[r2SCAN] sapphire (aluminum(III) oxide), nitrogen-silicon pair (N_O–Si_Al), charge 0, C1 symmetry, atom: the defect's N, with 1 Si and 3 Al as neighbours: largest eigenvalue of the on-site force-constant matrix (all other atoms held fixed) = 39.8 eV/Å², on-site IFC (intermediate axis, other atoms fixed) = 28.2 eV/Å², on-site force constant along the softest direction (all other atoms fixed) = 16.3 eV/Å²
[a collision-limit estimate on ωB97M(2)//PBE0-D3(BJ)] the gas-phase reaction ZnCl2(PH3) → ZnCl2 + PH3 (remark: not checked against measurements): common logarithm of an upper bound on the high-pressure-limit rate constant in s⁻¹ at 200 °C = 11.2, common logarithm of an upper bound on the high-pressure-limit rate constant in s⁻¹ at 300 °C = 11.9, common logarithm of an upper bound on the high-pressure-limit rate constant in s⁻¹ at 400 °C = 12.4
[r2SCAN+rVV10] Cu(100)-supported W6 cluster, most favorable lying-down configuration: min. d(W–W), intracluster = 2.29 angstrom, d_min(Cu_surf) = 2.54 angstrom, net Bader charge of the cluster = 0.89 e, total Hirshfeld spin moment of the cluster = 0.2 Bohr magnetons, adhesion energy relative to the free cluster frozen in its supported geometry (positive = bound) = 15.26 eV
[ωB97M-V//ωB97X-D3(BJ)] gaseous Si(CF3)F, name: fluoro(trifluoromethyl)silicon: root-mean-square radius of the orbital emptied on vertical ionisation = 1.7 angstrom
[ωB97M-V//ωB97X-D3(BJ)] gaseous Cu(acac)2⁺, triplet, cation of: bis(acetylacetonato)copper (remark: the singlet is spin-contaminated, so the true gap is probably about twice this; a ground state's spin is unsure): relative electronic energy of the singlet (triplet = 0) = 0.02 eV
[r2SCAN] missing O atom near the interface of amorphous HfO₂ with amorphous Al₂O₃, layer: amorphous HfO₂, distance from interface 2: 3.0 Å, bonded atoms: 2 Hf (remark: one site in one model; the same calculation in HSE06 missed its lab check): (+1/0) charge transition level above the VBM of amorphous HfO₂ = 3.49 eV
[r2SCAN+rVV10] unsupported (111) nanosheet comprising 5 cationic layers of orthorhombic Pca21-HfO₂, polar along c, each face carrying 2 NH in place of 2 O per 45 Å² (remark: the same calculation in HSE06 missed its lab check; sensitive to the arrangement of H; the k-mesh can miss a band edge): ionization energy (IE) from the bulk VBM at the face with positive polarization charge = 5.32 eV, IP (bulk VBM, P⁻ surface) = 6.81 eV
[ωB97M-V//ωB97X-D3(BJ)] gas-phase dissociation Si(nBu)F2⁻ → Si(nBu)F⁻ + F (remark: not checked against measurements): dissociation energy at 0 K = 6.43 eV
[ωB97X-D3(BJ)] gaseous GeHBr3, name: tribromogermane: q_Hirshfeld(Ge) = 0.33 e, q_Hirshfeld(H) = -0.02 e, Hirshfeld charge on each Br atom = -0.10 e
[r2SCAN+rVV10] Lu-doped rocksalt Al₀.₆₇Sc₀.₃₃N with 8.33% of the cation sites substituted, stress-free, Al₂₈Sc₁₆Lu₄N₄₈ SQS supercell, one configuration: cell volume per cation = 19.61 Å^3
[optB88-vdW//rev-vdW-DF2] TaF₅(ads) → TaF₄(ads) + F(ads) on Al-terminated Al₃Ta(110) (remark: the same calculation in rev-vdW-DF2 missed its lab check): reaction barrier measured from the adsorbed reactant = 0.12 eV, transition-state level on the energy profile, with the gas-phase reactant as zero = -2.22 eV
[PBE0-D3(BJ)/SMD//B3LYP-D4] HO₂⁻-mediated Si–H bond oxidation of the SiGe model cluster Si(GeH₃)F₂–H in aqueous solution, +3 explicit H₂O, c(etchant) = 1 mol/L, stepwise oxidation, alternative to the most favorable path found (remark: this method missed its lab check; rough, as a constrained structure stands in for a saddle): ΔG‡(25 °C, largest rise from reactants or any earlier minimum) = 53.3 kJ/mol
[PBEsol] β-Si₃N₄(0001) covered with NH₂ (6.0 nm⁻²) and NH (6.0 nm⁻²), band of the bend of NH bonded to two Si (the highest in wavenumber of 4 such; one mode per cell) at the reacting site before the step N-HfCl3* + NH3 → N-HfCl2(NH2)* + HCl (earlier: HfCl4 binds at N-H and loses Cl as HCl), computational cell 1.5 nm² in area (remark: such values missed their lab check in r2SCAN+rVV10): harmonic wavenumber = 1187 cm-1
[LAK on r2SCAN geometries] a-In–Ga–Zn–O with cation ratio In:Ga:Zn = 3:1:2, O atom (bonded to 1 In, 1 Ga and 2 Zn; 3.65 Å from the defect) at interstitial H (charge -1; as a hydroxyl; nearest metals Zn at 2.4 Å, Zn at 2.4 Å, In at 2.6 Å, In at 2.7 Å and In at 2.9 Å) (remark: such values missed their lab check; a learned potential made the glass; the structure isn't a minimum in HSE06; it may ionize in a larger cell; metals trap two of the electrons, and in HSE06 such forms are almost never as stable as charge +1; includes a lasting rearrangement of the glass): ¹⁷O quadrupole coupling constant (C_Q) = 3.01 MHz
[RPBE] LuGe₂ (space group Cmcm) (remark: not checked against measurements): electron-phonon coupling constant λ = 0.596, electron–phonon transport coupling parameter λ_tr for current along a = 0.695, λ_tr along the b axis = 0.587, transport EPC constant λ_tr (c axis) = 0.663, logarithmic average phonon frequency ω_log = 12.4 meV
[PBEsol + Landauer transport] P-decorated Σ3(111)/[11̄0] coherent twin GB in fcc-Rh, substitutional at Rh site, 1.33 solute atoms/nm² (remark: the same calculation in r2SCAN missed its lab check on pure metals' clean boundaries; may not be converged): ΔRA relative to the clean boundary = 0.0825 fΩ m², area-normalized resistance = 0.160 fΩ m², mean probability of electron backscattering at the interface = 26.1 %, specific Landauer conductance (per unit area) = 1.627 ×10¹⁵ S/m²
[r2SCAN+rVV10] 180-degree domain wall lying in (100) in ferroelectric Pca21 Hf₀.₅Zr₀.₅O₂, with the tetragonal pattern kept and the polar layers shifted by half a cell, cations ordered in planes that alternate along c, at -2% biaxial strain across the polar axis (remark: not checked against measurements): DW energy = 528.6 mJ/m², rigid-wall hopping barrier for one step, O staying in its cation tetrahedron = 7.1 mJ/m², lattice depinning field of a rigid domain wall at 0 K for the path keeping oxygen in its cation tetrahedron = 0.67 MV/cm, polarisation change across the wall, with oxygen remaining in its cation tetrahedron = 120.7 μC/cm², normal expansion at the domain wall, δ_⊥ = -1 pm
[r2SCAN+rVV10] single Zr atom adsorbed on bare Si(100) in the p(2×2) asymmetric-dimer reconstruction (remark: may depend on the cell and k-mesh): adatom–Si bond length (shortest) at the lowest-barrier diffusion transition state = 2.52 angstrom, adatom height at the transition state of the easiest hop, relative to the clean surface's outermost atom = 1.17 angstrom, atoms-in-molecules (AIM) charge at the saddle point of the minimum-barrier hop = 1.12 e, magnitude of the Hirshfeld atomic spin population N↑ − N↓ of the adatom at the easiest hop's saddle point = 1.12 Bohr magnetons
[ωB97M-V//r2SCAN+rVV10 with a CCSD(T) cluster correction] hydroxylated α-cristobalite SiO₂(101) with 4.9 single silanols per nm², reaction O-H* + SiMe2(NMe2)2 → O-SiMe2(NMe2)* + HNMe2 (first ligand exchange), slab model with a 1.63 nm² lateral cell (remark: r2SCAN+rVV10 missed its lab check on barriers; a higher saddle may lie on the way; includes a rearrangement after desorption): energetic span of the reaction path, desorption included (largest rise from any state to a later one) = 0.48 eV
[PBEsol + non-self-consistent spin-orbit coupling on rescaled r2SCAN geometries] iridium (space group Fm3̄m), free-standing (111) slab, 0.44 nm thick,, thickness 2 ML, temperature 300 K, current direction [101̄] (remark: not checked against measurements): ballistic electrical conductance per unit width with a rigid -0.2 eV shift of the Fermi level = 11.7 G₀/nm, ballistic electrical conductance per unit width with a rigid -0.1 eV shift of the Fermi level = 11.7 G₀/nm, ballistic electrical conductance per unit width with a rigid +0.1 eV shift of the Fermi level = 12.2 G₀/nm, ballistic electrical conductance per unit width with a rigid +0.2 eV shift of the Fermi level = 11.3 G₀/nm
[r2SCAN+rVV10] Cl-passivated Si₀.₅Ge₀.₅(100)-2×1 (1 Cl/dimer atom) at an added O coverage of 1.6 atoms nm⁻², removal of one surface atom as SiO(g), periodic surface cell, 1.23 nm² in area (remark: not checked against measurements; a rebuilt layer, which a real surface needn't reach; an upper bound; one random arrangement of the alloy): energy required for removal at the least strongly held site found, any ligands being taken from the surface = 4.83 eV
[ωB97M-V/SMD//B3LYP-D4] the aqueous oxidation of the Ge-Ge bond of GeH2(GeH3)-GeH3 (a cluster model of germanium) by Cl2, 3 further explicit waters, etchant at 1 mol/L, one-step oxidation (remark: this method missed its lab check): complexation free energy at 25 °C (reactant complex minus separated reactants) = 29.4 kJ/mol, Gibbs energy of the transition state relative to the separated reactants (2 Ge-Cl bonds form, Ge-Ge breaks and Cl-Cl breaks, 25 °C) = 103.6 kJ/mol, G_rel of the product complex (25 °C, reference: infinitely separated reactants) = -268.9 kJ/mol
[RPBE//rev-vdW-DF2] Pt(CH₃)* ⟶ Pt(CH₂)* + H* at the Si-terminated (011) facet of PtSi (lattice constants b < a < c) (remark: this method puts whole depositions too far uphill): reaction energy relative to isolated adsorbed species, without coadsorbate interactions = 0.41 eV
[r2SCAN+rVV10//rev-vdW-DF2] Ru(chd) adsorbed on Ru(10-11), chd: 1,3-cyclohexadiene (remark: the same calculation in rev-vdW-DF2 missed its lab check): formation energy E_f with respect to solid ruthenium and gaseous CH₄ and H₂ = 5.30 eV